Simulation summary

- MoPd2 [Immm]: r2SCAN-L volume 15.1 Å^3/atom
- GaAl3AsSb3 [P3m1]: GGA-PBEsol volume 27.7 Å^3/atom